At the DFT-r2SCAN level, W2PtNi (Pmm2) shows a DOS near EF (about ±0.2 eV) of 0.634 states/eV per atom, an avg. Fermi velocity vF of 3.955 10⁵ m/s, a Drude ħω_p (rms average over x, y and z) of 4.955 eV and an orientation-averaged ρλ product of 10.04 10⁻¹⁶ Ω m².
At the rev-vdW-DF2 level, PtPd2Ga (P4/mmm) shows a DOS near EF (about ±0.2 eV) of 0.895 states/eV per atom and an avg. Fermi velocity vF of 3.233 10⁵ m/s.
According to DFT-r2SCAN, NiInBi (P63mc) has a DOS near EF (about ±0.2 eV) of 0.533 states/eV per atom.
At the DFT-HSE06 level, TaRuAgNi (Pmmm) shows a DOS near EF (about ±0.2 eV) of 0.156 states/eV per atom and an avg. Fermi velocity vF of 4.441 10⁵ m/s.
According to DFT (LDA), CdMnP (P4/nmm) has a DOS near EF (about ±0.2 eV) of 0.669 states/eV per atom, a maximum local spin moment of 0.000 μ_B and a spin polarization ratio near the Fermi energy of -29.31 %.
According to AM05, SrMgRh2Ge2 (P-3m1) (on the lattice of CaMgRh2Ge2) has a DOS near EF (about ±0.2 eV) of 0.521 states/eV per atom.
According to DFT-HSE06, W3CuAl2 (P2/m) (same cell size and shape as Ti3CuAl2) has a DOS near EF (about ±0.2 eV) of 0.451 states/eV per atom.
According to r2SCAN+rVV10, Hf2Cr3Mn (R-3m) has a DOS near EF (about ±0.2 eV) of 0.575 states/eV per atom.